| Formula | Space group | Case | Theory | Remark | Initial-state Zr 3d core-level binding-energy shift relative to the perfect crystal, averaged over 2 atoms 2.6 Å from the defect center [eV] | Initial-state Zr 3d core-level binding energy shift relative to the pristine crystal for an atom 2.9 Å from the defect center [eV] | Initial-state Zr 3d core-level binding energy shift relative to the pristine crystal for an atom 3.4 Å from the defect center [eV] |
|---|---|---|---|---|---|---|---|
| monoclinic ZrO2 | P2_1/c | Ti-C pair (Ti_Zr–C_O), -2 charge state, on the oxygen site with 4 zirconium neighbors between 2.15 and 2.27 Å | r²SCAN | such values missed their lab check, which had only other elements | -0.86 | -0.88 | -0.36 |